{"formula": "gas-phase dissociative ionization e⁻ + SiCl(OMe)3 → SiCl(OMe)2⁺ + OCH3 + 2 e⁻", "xc": "B2GP-PLYP-D3(BJ)//ωB97X-D3(BJ)", "remark": "not checked against measurements", "0 K thermochemical limit for the reaction [eV]": 11.82}
{"formula": "RhCp(CO)2 adsorbed on Si-terminated MnP-type RhSi(011) (axes b < a < c)", "xc": "optB88-vdW//rev-vdW-DF2", "remark": "the same calculation in rev-vdW-DF2 missed its lab check; some starts fell apart, so it may be short-lived", "adsorption energy, with more negative values meaning stronger binding [eV]": -2.02, "formation energy referenced to solid Rh and gas-phase CH4, H2O and H2 [eV]": 7.96}
{"formula": "equilibrium in water between reactants [WO3(OH)]⁻ + C4H6O6 and products [WO2(C4H4O6)(OH)]⁻ + H2O", "case": "ligand, in any protonation state: L-tartrate", "xc": "ωB97M-V/SMD//B3LYP-D4 with 12 explicit outer waters plus a DLPNO-CCSD(T) correction found without them", "remark": "not checked against measurements, and ωB97M-V/SMD's mean absolute error on binding constants is 1.8 log units", "log10 equilibrium constant (25 °C)": 7.1}
{"formula": "ferroelectric orthorhombic hafnia", "case": "Fe diffusing interstitially, path: the lowest for long-range travel along one line, charge 0", "xc": "GGA-PBEsol", "remark": "the supercell may bias an open shell's anisotropy; not checked against measurements", "lowest principal value of the migration dipole tensor, P_saddle − ⟨P_ground⟩ with the ground state averaged over its orientations (positive when it dilates the lattice) [eV]": -3.5, "intermediate principal value of the saddle-point elastic dipole tensor relative to the orientation-averaged ground state (positive = expansive) [eV]": -0.7, "largest principal value of the saddle-point elastic dipole tensor relative to the orientationally averaged ground-state dipole tensor (positive for lattice expansion) [eV]": 14.0}
{"formula": "ScAl", "sg": "Pm-3m", "case": "F trapped at a vacancy of Sc, F next to 2 Al and 3 Sc", "xc": "r2SCAN meta-GGA", "remark": "not checked against measurements", "ZPE-uncorrected E_bind(F_i–vacancy) with attraction taken as positive [eV]": 0.35, "ZPE-corrected binding energy of interstitial fluorine to the vacancy (positive for attraction) [eV]": 0.35}
{"formula": "Mo", "sg": "Im-3m", "case": "Mo divacancy", "xc": "RPBE", "remark": "the same calculation in r2SCAN missed its lab check on diffusion in compounds, but not in pure metals", "migration barrier E_m [eV]": 1.15, "activation energy of diffusion, formation plus migration [eV]": 6.64}
{"formula": "amorphous In-Ga-Zn-O (In:Ga:Zn = 10:1:1)", "case": "O atom (bonded to 4 In; 2.76 Å from the defect) at an O vacancy holding one H (charge +1; as H on metal; the missing O was bonded to 2 In, 1 Ga and 1 Zn; nearest metals In at 2.1 Å, Zn at 2.2 Å, In at 2.2 Å, Ga at 2.4 Å and In at 3.6 Å)", "xc": "LAK on r²SCAN geometries", "remark": "such values missed their lab check; a learned potential made the glass", "¹⁷O quadrupolar coupling constant C_Q [MHz]": 2.54}
{"formula": "bare Si(001) slab with the (2×1) reconstruction", "case": "band of the twist of SiH2 bonded to Ge and Si (mixed with the rock of SiH3 bonded to Si; one mode per cell) at the reacting site after the step Si2H6(g) → Si2H5* + H* (at neighbouring atoms of two dimers in one row (bare Si and bare Ge)), 2.4 nm² cell", "xc": "GGA-PBEsol", "remark": "the product may have lower forms", "ω_harm [cm⁻¹]": 638}
{"formula": "Ga-site-doped GaAs (F-43m) with 6.9×10²⁰ Cd atoms per cm³ (3.12% of that sublattice)", "case": "periodic array of neutral dopants, at the undoped r2SCAN lattice, no spin-orbit coupling", "xc": "TASK on r²SCAN geometries", "remark": "not checked against measurements", "Fermi level depth below the valence band maximum (undoped host, rigid-band approximation, same hole concentration) [eV]": 0.236, "DOS(E_F) of the pristine host under equivalent rigid-band hole doping [per eV per cm³]": 4.6e+21}
{"formula": "gaseous SiBr(OMe)3", "case": "name: bromotrimethoxysilane", "xc": "ωB97X-D3(BJ)", "Hirshfeld charge of the silicon atom [e]": 0.50, "Hirshfeld charge of the bromine atom [e]": -0.14, "q_Hirshfeld per OCH₃ ligand [e]": -0.12}
{"formula": "gas-phase dissociative ionization e⁻ + GeH3Ph → GeH2Ph⁺ + H + 2 e⁻", "xc": "PBE0-D3(BJ)//ωB97X-D3(BJ)", "remark": "not checked against measurements", "0 K thermochemical limit for the reaction [eV]": 10.15}
{"formula": "amorphous silicon nitride with 20 at.% incorporated H (SiN:H, simulated as Si44N62H26)", "case": "reaction Si-H + HF → Si-F + H2 of one molecule with one Si-H bond, at one 1.48 Å bond picked for a low transition state, with the attacked Si bonded to H at 1.48, N at 1.71, N at 1.76 and N at 1.79 Å, and the leaving H to 1 Si", "xc": "r²SCAN+rVV10", "remark": "this method missed its lab check on reaction energies; the glass is a bond-switching model", "reaction energy (relative to the gas-phase molecule and pristine glass, by-product in the gas phase, negative if exothermic) [eV]": -1.54}
{"formula": "initially bare TiN(100), then modified (N replaced by 3 F: 5.6 per nm²)", "case": "recoil ejection of F from the surface, kick along the outward normal to the F atom, which has 1 F-Ti bond to the surface and lies 0.02 Å below the highest atom, 0.71 nm² cell at 0 K, one trajectory after a recoil of 8.328 eV", "xc": "r²SCAN molecular dynamics", "remark": "the fragment may still share charge with the slab where its flight was stopped", "net potential-energy increase ΔE_p after 5.93 fs [eV]": 0.60, "net potential-energy increase ΔE_p after 12.25 fs [eV]": 1.77, "net potential-energy increase ΔE_p after 18 fs [eV]": 2.71, "net potential-energy increase ΔE_p after 25.59 fs [eV]": 3.62, "net potential-energy increase ΔE_p after 33.98 fs [eV]": 4.27, "net potential-energy increase ΔE_p after 44.7 fs [eV]": 4.79}
{"formula": "SiGe (F-43m) with Sn on 1.56% of the Ge sites (3.7×10²⁰ cm⁻³)", "case": "ordered alloy, periodic array of neutral dopants, at the undoped r2SCAN lattice, no spin-orbit coupling", "xc": "LAK on r²SCAN geometries", "remark": "not checked against measurements", "computed host bandgap before doping [eV]": 1.111, "computed E_g between filled and empty bands (doped supercell, sampled k-points) [eV]": 1.098}
{"formula": "a-In-Ga-Zn-O (In:Ga:Zn = 1:1:2) containing an H_i defect", "case": "charge 0, with H bonded to Zn at 1.78 Å, and 2.14 Å from the nearest O", "xc": "r2SCAN meta-GGA", "remark": "a learned potential made the glass", "Bader atomic charge of H [e]": -0.06}
{"formula": "N in place of one Ni atom 1.4 Å below the Al-terminated NiAl(100) surface", "case": "N relaxes off the site", "xc": "rev-vdW-DF2", "vertical position of N above the clean surface's outermost atoms [angstrom]": 0.52, "off-site relaxation distance of nitrogen [angstrom]": 1.88, "nearest N–Al separation [angstrom]": 1.97, "Bader net atomic charge Q(N) [e]": -2.38, "largest host-lattice atomic displacement u_max [angstrom]": 0.21}